{"compound": "bare Cu(111)", "system": "surface Cu atom (bonded to H and 9 Cu, and to Si of the adsorbate; 0.1 Å above the adsorbate-free surface's top heavy atom; one of 2 alike) beside the adsorbed product of the step SiH4 → SiH3* + H*, coverage 1.14 per nm²", "method": "r2SCAN on r2SCAN+rVV10 geometries", "remark": "the product may have lower forms", "Q_Bader of Cu (ground state) [e]": 0.08, "final-state Bader charge of Cu, including the core-hole charge [e]": 0.59, "range of initial-state Cu 2p3/2 core-level shifts among like atoms (max − min) [eV]": 0.10}
{"compound": "amorphous InGaZnO4 generated with a cooling rate of 270 K/ps", "system": "O atom (bonded to 2 Ga and 2 Zn; 2.46 Å from the defect) at interstitial H (charge -1; as H on metal; nearest metals Zn at 1.7 Å, In at 1.9 Å, Zn at 2.6 Å, Ga at 2.8 Å and Ga at 3.0 Å)", "method": "LAK on r2SCAN geometries", "remark": "such values missed their lab check; a learned potential made the glass; usually not the lowest form at this charge", "¹⁷O quadrupolar coupling constant C_Q [MHz]": 3.59}
{"compound": "the reaction Ru(PF3)5(g) + 15 HCOOH(g) → Ru(s) + 15 CO2(g) + 5 PH3(g) + 15 HF(g)", "method": "ωB97M-V with measured sublimation enthalpies", "remark": "this method missed its lab check", "ΔHr at 298 K [eV]": 8.45}
{"compound": "an isolated pair of neutral Mn and Tc atoms", "system": "lowest electronic state found, relative to the separate atoms", "method": "scalar-relativistic PBE0", "remark": "not checked against measurements", "V(r = 1.2 Å) [eV]": 32.19, "V(r = 1.3 Å) [eV]": 17.47, "V(r = 1.4 Å) [eV]": 9.057, "V(r = 1.5 Å) [eV]": 4.521, "V(r = 1.6 Å) [eV]": 2.297, "V(r = 1.8 Å) [eV]": 0.793}
{"compound": "diamond (C)", "system": "Br_i migration, path: the lowest for long-range travel, charge -1", "method": "PBEsol", "remark": "depends on the cell's size; the same calculation in r2SCAN missed its lab check", "minimum eigenvalue of ΔPij = Pij(saddle) − ⟨Pij(ground state)⟩, averaged over orientations, P being the elastic dipole tensor (positive for expansion) [eV]": -38.9, "middle principal value of the elastic dipole difference between the transition state and the orientational average of the ground state, positive for expansion [eV]": 0.6, "largest eigenvalue of ΔPij = Pij(saddle) − ⟨Pij(ground state)⟩ averaged over orientations (positive for lattice expansion) [eV]": 24.3}
{"compound": "tetragonal (P42/nmc) phase of Hf0.5Zr0.5O2 doped with Ga on 6.25% of cation sites, with 1.56% of the O sites vacant for charge compensation", "system": "clamped to the polar phase's (111) plane at -2% biaxial strain, in its own lowest orientation, one quasi-random Hf15Zr15Ga2O63 cell", "method": "r2SCAN", "remark": "not checked against measurements; the tetragonal cell is distorted, and is tetragonal only on average; the cell is held, and may deform if free", "⟨ε∞⟩": 4.74}
{"compound": "the reaction SiH4* → SiH3* + H* on Si-terminated ZrSi2(021) (axes c < a < b)", "method": "optB88-vdW//rev-vdW-DF2", "remark": "the same calculation in rev-vdW-DF2 missed its lab check; DFT didn't follow the whole path", "activation barrier relative to the adsorbed reactant [eV]": 0.22, "saddle-point energy with respect to the gaseous reactant [eV]": -0.14}
{"compound": "vacant O site near the boundary between non-crystalline Al2O3 and non-crystalline InGa3Zn2O8", "system": "2.0 Å into the amorphous Al2O3 from interface 1, total charge +2, reaction: H in the O vacancy + H on a nearby anion → the vacancy + H2", "method": "r2SCAN", "remark": "one path at one site in one model; only H's modes are counted; not checked against measurements", "ZPE correction to Ea,fwd with ordinary hydrogen (protium) [eV]": -0.130, "ΔZPE of the forward barrier for D [eV]": -0.092, "change in reverse barrier height due to zero-point energy, H case [eV]": -0.038, "ZPE(transition state) − ZPE(final state) for deuterium [eV]": -0.027, "zero-point vibrational energy (ZPVE) correction to the energy of reaction, with H [eV]": -0.092, "ZPE(final state) − ZPE(initial state), D isotope [eV]": -0.065}
{"compound": "α-cristobalite SiO2(101) with 4.9 single silanols per nm²", "system": "surface O atom (bonded to H and Si, and to Mo of the adsorbate; donating an H bond to O; 0.3 Å below the adsorbate-free surface's top heavy atom) beside the adsorbed product of the step Mo(CO)6 → Mo(CO)5* + CO, coverage 0.61 per nm²", "method": "r2SCAN+rVV10", "remark": "the product may have lower forms", "r(O-H) [Å]": 0.98, "r(O-Si) [Å]": 1.65, "O–Mo(ads) bond length [Å]": 2.33, "H-to-acceptor separation in the H bond donated to oxygen [Å]": 2.07}
{"compound": "vertical heterostructure of one BN monolayer on one polar α-In2Se3-type In2Te3 monolayer", "system": "√3×√3 on 1×1 cells, rotated by 30°, the polar layer strained to fit, the polar layer's dipole towards BN, which lies on its fourfold side", "method": "optB86b-vdW", "remark": "not checked against measurements", "E_VBM(BN) − E_VBM(polar layer) [eV]": -1.461, "energy of the highest BN valence state with respect to the vacuum underneath the polar layer [eV]": -7.075, "conduction band discontinuity, Ec(BN) − Ec(polar layer) [eV]": 2.566, "conduction band minimum of BN relative to the vacuum level below the polar layer [eV]": -2.409}
{"compound": "Mo", "space_group": "Im-3m", "system": "substitutional zinc impurity", "method": "PBEsol + defect scattering theory", "dρ_0/dc (c → 0) [μΩ cm per at.%]": 5.11}
{"compound": "amorphous Si3N4, surface groups: 4.3 NH2/nm² + 4.3 NH/nm²", "system": "reaction [C4H7O2]* + Hf(NMe2)4 → NMe2* + [C4H7O2]Hf(NMe2)3 (Hf(NMe2)4 = tetrakis(dimethylamido)hafnium) at a full inhibitor layer of butanoic acid (bound by nPrCOOH + NH2* → C4H7O2* + NH3; 4.3 per nm²), less one molecule per cell,, 1.16 nm² cell", "method": "optB88-vdW//r2SCAN+rVV10", "remark": "not checked against measurements; its edge-sharing tetrahedra may be unusually reactive; one patch of a glass that a learned potential made; the slab has a lower form", "energy of the adsorbed products relative to the separated reactants [eV]": -1.55, "reaction energy including product desorption, relative to the separated reactants [eV]": -0.22}